Computed values

## olivine-type calcium thiosilicate
r2SCAN results
hole polaron level above the VBM: 0.89 eV
STH binding energy: 0.211 eV

## Cs<sub>2</sub>AsCl<sub>5</sub> in I4mm
r2SCAN+rVV10 results
hole polaron level above the VBM: 1.80 eV
STH binding energy: 0.74 eV

## barium copper scandium oxide Ba<sub>2</sub>CuScO<sub>4</sub> in P4/mmm
r2SCAN+rVV10 results
hole polaron level above the VBM: 1.18 eV
STH binding energy: 0.519 eV

## bismuth magnesium oxide BiMgO<sub>3</sub> in R3
r2SCAN results
hole polaron level above the VBM: 1.04 eV
STH binding energy: 0.44 eV

## TaBO<sub>4</sub> (tantalum borate) in I4<sub>1</sub>/amd
r2SCAN results
hole polaron level above the VBM: 1.01 eV
STH binding energy: 0.094 eV

## C2H6N4S2 in C2/c
r2SCAN+rVV10 results
hole polaron level above the VBM: 1.40 eV
STH binding energy: 0.321 eV

## hafnium tin oxide HfSnO<sub>4</sub> in Cmmm
r2SCAN results
hole polaron level above the VBM: 1.39 eV
STH binding energy: 0.29 eV
O-site self-trapped hole (STH) level above the valence band edge: 1.39 eV

## lanthanum bismuth oxide La<sub>3</sub>BiO<sub>6</sub> in R-3
r2SCAN results
hole polaron level above the VBM: 1.95 eV
STH binding energy: 0.88 eV

## Be<sub>2</sub>PN<sub>3</sub> in Cmc2<sub>1</sub>
r2SCAN results
hole polaron level above the VBM: 1.37 eV
STH binding energy: 0.08 eV

## C4S2F12 in P21/c
r2SCAN+rVV10 results
hole polaron level above the VBM: 3.45 eV
STH binding energy: 1.086 eV

## dolomite-type SrSn(BO<sub>3</sub>)<sub>2</sub>
r2SCAN results
hole polaron level above the VBM: 2.21 eV
STH binding energy: 0.84 eV

## Na3TlBr6 in P21/c
r2SCAN+rVV10 results
hole polaron level above the VBM: 1.91 eV
STH binding energy: 0.802 eV

## ilmenite-type lithium metaarsenate in R-3
r2SCAN results
hole polaron level above the VBM: 2.34 eV
STH binding energy: 0.95 eV

## Dy<sub>2</sub>O<sub>3</sub> (dysprosium oxide) in P-3m1
r2SCAN results
hole polaron level above the VBM: 1.33 eV
STH binding energy: 0.339 eV

## ordered Hf<sub>0.875</sub>Ti<sub>0.125</sub>O<sub>2</sub> in P-1
r2SCAN results
hole polaron level above the VBM: 1.25 eV
STH binding energy: 0.362 eV

## Sc<sub>2</sub>(SeO<sub>3</sub>)<sub>3</sub> (scandium selenite) in P6<sub>3</sub>/m
r2SCAN results
hole polaron level above the VBM: 2.14 eV
STH binding energy: 0.823 eV

## Sc2TiO5 in Cmc21
r2SCAN results
hole polaron level above the VBM: 2.00 eV
STH binding energy: 0.55 eV

## thortveitite-type yttrium disilicate
r2SCAN results
hole polaron level above the VBM: 2.56 eV
STH binding energy: 0.956 eV

## potassium bismuth oxide K<sub>4</sub>Bi<sub>2</sub>O<sub>5</sub> in P-1
r2SCAN results
hole polaron level above the VBM: 1.40 eV
STH binding energy: 0.589 eV

## KNa<sub>2</sub>BN<sub>2</sub> in I4/mmm
r2SCAN results
hole polaron level above the VBM: 1.36 eV
STH binding energy: 0.417 eV

## NH<sub>3</sub>BH<sub>3</sub> (ammonia borane) in Cmc2<sub>1</sub>
r2SCAN+rVV10 results
hole polaron level above the VBM: 3.31 eV
STH binding energy: 1.168 eV

## gurimite (barium orthovanadate)
r2SCAN results
hole polaron level above the VBM: 1.49 eV
STH binding energy: 0.576 eV

## lithium beryllium nitride LiBeN in P2<sub>1</sub>/c
r2SCAN results
hole polaron level above the VBM: 0.99 eV
STH binding energy: 0.067 eV

## TlBC<sub>4</sub>N<sub>4</sub> (thallium tetracyanoborate) in I4<sub>1</sub>/a
r2SCAN results
hole polaron level above the VBM: 2.82 eV
STH binding energy: 1.28 eV